Simulation summary

clean NiSi(010) (Pnma setting, b the shortest axis), C atom (in CH3; bonded to 3 H, and to Si of the surface) of reacted Pt(MeCp)Me3 (split into C2H6Pt (on Ni and Si), C6H7 (on Ni and Si) and CH3 (on Si)), coverage 0.89 per nm²; r2SCAN on r2SCAN+rVV10 geometries (remark: the thin slab distorts; the surface is metastable, as it has a lower form; other products may be lower); ground-state partial charge on C from Bader analysis: -0.74 e; Bader charge of C with the core hole (hole charge included): -1.39 e; number of electrons gained by the adsorbate on core-hole formation from Bader analysis, which overestimates the charge transfer: 0.60
hydroxylated α-Al2O3(0001), with 15.3 bridging OH per nm², C atom (in a molecule with no bond to the surface; bonded to 2 C and Si) of intact adsorbed SiPh(OMe)3, coverage 0.73 per nm²; r2SCAN on r2SCAN+rVV10 geometries; ground-state partial charge on C from Bader analysis: -0.66 e; Bader charge of C with the core hole (hole charge included): -1.49 e; number of electrons gained by the adsorbate on core-hole formation from Bader analysis, which overestimates the charge transfer: 0.07
(-111)-oriented monoclinic HfO₂ after surface hydroxylation (2.3 × 10¹⁴ terminal and 2.3 × 10¹⁴ bridging OH groups/cm²), C atom (in C4H13N2OZr; bonded to 3 H and N; one of 4 alike) of the adsorbed product of the step O-Zr(NMe2)3* + H2O → O-Zr(NMe2)2(OH)* + HNMe2 (earlier: Zr(NMe2)4 binds at O-H and loses NMe2 as HNMe2), coverage 0.76 per nm²; r2SCAN on r2SCAN+rVV10 geometries (remark: the product may have lower forms); ground-state partial charge on C from Bader analysis: 0.19 e; Bader charge of C with the core hole (hole charge included): -0.84 e; number of electrons gained by the adsorbate on core-hole formation from Bader analysis, which overestimates the charge transfer: 0.20; range of initial-state C 1s core-level shifts among like atoms (max − min): 0.19 eV
pristine β-Si₃N₄(10-10), C atom (in C5H7O2; bonded to H and 2 C) of reacted acetylacetone (enol) (split into C5H7O2 (on Si) and H (on N)), coverage 0.76 per nm²; r2SCAN on r2SCAN+rVV10 geometries (remark: other products may be lower; less sure, as electrons probably drifted into a level that the hole pulls down); Bader charge of C with the core hole (hole charge included): -1.25 e; number of electrons gained by the adsorbate on core-hole formation from Bader analysis, which overestimates the charge transfer: 0.58